| crystal | system | method | remark | Hf-C interatomic distance at the TS geometry (min. of 5 bonds broken in the reaction) [Å] | longest hafnium–carbon distance in the transition state among the 5 such bonds broken in the reaction [Å] | lower bound on ν_imag of the transition state [cm^-1] | ΔE_ZPE of the transition state with respect to the isolated reactants [eV] |
|---|---|---|---|---|---|---|---|
| bare Cu(111) surface | reaction HfCp(OMe)3 → Hf(OMe)3* + C5H5* (HfCp(OMe)3 = (cyclopentadienyl)trimethoxohafnium), surface cell area 0.88 nm² | r2SCAN+rVV10 | crowded by its periodic images | 2.77 | 4.71 | 19 | -0.06 |